Calculated properties

With HSE12s, we obtain for BaZnGa in Pnma a density of states within about 0.4 eV of the Fermi level of 0.610 states/eV per atom.
With v2-sregTM, we obtain for the point defect Mg_Pd in B20 AlPd (12.5% Mg) a density of states within about 0.4 eV of the Fermi level of 0.212 states/eV per atom.
With HSE06, we obtain for the point defect Vac_Cl⁰ in trigonal VMnTlCl₆ in P312 (27-atom cell) a density of states within about 0.4 eV of the Fermi level of 0.184 states/eV per atom, a spin polarisation near the Fermi level of 100 %, a net spin moment of the cell of 22 μB and a largest spin moment on one atom of 4.591 μB.
Calculations on the point defect Cr_Al (next to 9 Al and 3 Mn) in γ2-Al₈Mn₅ (1 in 16) with HSE06 yield a density of states within about 0.4 eV of the Fermi level of 0.406 states/eV per atom, a spin polarisation near the Fermi level of -29.24 %, a net spin moment of the cell of 38.48 μB and a largest spin moment on one atom of 4.026 μB.
Calculations on hexagonal Rh₆LaSi₃Sb in P-6m2 with HISS yield a density of states within about 0.4 eV of the Fermi level of 0.279 states/eV per atom.
Calculations on the point defect In_Al in triclinic Al₂Ag₅ in P-1 (1 in 8) with PBEsol yield a density of states within about 0.4 eV of the Fermi level of 0.275 states/eV per atom.
Calculations on Co4InSe8 in F-43m with r2SCAN yield a density of states within about 0.4 eV of the Fermi level of 0.538 states/eV per atom.
With r2SCAN+SOC, we obtain for the point defect Si_As (site 2 of 4) in orthorhombic Al₄Ga₃N₃As₄ in Imm2 (12.5% Si) a density of states within about 0.4 eV of the Fermi level of 0.113 states/eV per atom.
With r2SCAN+SOC, we obtain for the point defect Hᵢ⁰ in tetragonal InZnCu₁₄ in P4/mmm (32-atom cell) a density of states within about 0.4 eV of the Fermi level of 0.274 states/eV per atom.
With PBEsol, we obtain for VCrFe4Pt18 in I4/mmm (remark: not the ground state) a density of states within about 0.4 eV of the Fermi level of 1.114 states/eV per atom, a spin polarisation near the Fermi level of -13.64 %, a shear modulus (Hill average) of 107.5 GPa, a Young's modulus (Hill average) of 283.6 GPa, a highest zone-centre vibration of the computed cell of 228.7 cm⁻¹ and a largest spin moment on one atom of 3.338 μB.
With HSE12s, we obtain for the point defect Ca_Mg in tetragonal Rh₂Mg₂Sr in I4/mmm (10% Ca) a density of states within about 0.4 eV of the Fermi level of 0.314 states/eV per atom.
With HSE03, we obtain for Zn substituting for Mn in Mn3Al10 in P63/mmc (1 in 6) a density of states within about 0.4 eV of the Fermi level of 0.374 states/eV per atom, a spin polarisation near the Fermi level of -5.80 % and a largest spin moment on one atom of 3.586 μB.
With HSE06, we obtain for the point defect Hg_Ga (site 2 of 5) in triclinic Ga₅Rh₃ in P-1 (1 in 20) a density of states within about 0.4 eV of the Fermi level of 0.185 states/eV per atom.
With LDA, we obtain for 1T-SiTe2 in P-3m1 a density of states within about 0.4 eV of the Fermi level of 0.493 states/eV per atom.
Calculations on the point defect Au_Ag in rhombohedral GaZnAg₂Ca₄ in R-3m (1 in 8) with vdW-DF3-opt1 yield a density of states within about 0.4 eV of the Fermi level of 0.654 states/eV per atom.
With r2SCAN+SOC, we obtain for the point defect Hg_Al in tetragonal AlPdPt₂ in P4/mbm (1 in 8) a density of states within about 0.4 eV of the Fermi level of 0.523 states/eV per atom.
Calculations on the point defect In_Mg in cubic GaAgPtMg in F-43m (1 in 8) with r2SCAN yield a density of states within about 0.4 eV of the Fermi level of 0.305 states/eV per atom.
With r2SCAN, we obtain for a vanadium-on-Ti substitution in rhombohedral Ti₃N in R-3c (1 in 24) a density of states within about 0.4 eV of the Fermi level of 0.715 states/eV per atom.
Calculations on the point defect V_Ni⁰ (next to 5 Co and 7 Ni) in orthorhombic Ni₅Co₇ in Pmm2 (36-atom cell) with GAM yield a density of states within about 0.4 eV of the Fermi level of 1.130 states/eV per atom, a spin polarisation near the Fermi level of -77.00 %, a net spin moment of the cell of 46.91 μB and a largest spin moment on one atom of 1.878 μB.
With TM, we obtain for pyrite IrO₂ a density of states within about 0.4 eV of the Fermi level of 0.621 states/eV per atom.
Calculations on the point defect Li_Ni (site 1 of 2) in trilayer nickelate Ni₃La₄O₈ (1 in 6) with PBEsol yield a density of states within about 0.4 eV of the Fermi level of 0.199 states/eV per atom, a spin polarisation near the Fermi level of -20.81 %, a net spin moment of the cell of 1.607 μB and a largest spin moment on one atom of 0.375 μB.
Calculations on orthorhombic Ni₄Zr₃Si₄ in Immm with r2SCAN yield a density of states within about 0.4 eV of the Fermi level of 0.378 states/eV per atom.
With r2SCAN, we obtain for the point defect Ge_Ga (site 4 of 4) in triclinic ordered Ga₀.₇Al₀.₃ in P-1 (1 in 28) (remark: doubtful: the cells may differ in a second way, such as a distortion that only some of them made, so their differences needn't come from the stated change) a density of states within about 0.4 eV of the Fermi level of 0.349 states/eV per atom.
With HSE06, we obtain for the point defect V_Pd⁰ (site 2 of 3) in tetragonal Pd₄CaSr₂Sb₃ in P-4m2 (30-atom cell) a density of states within about 0.4 eV of the Fermi level of 0.348 states/eV per atom.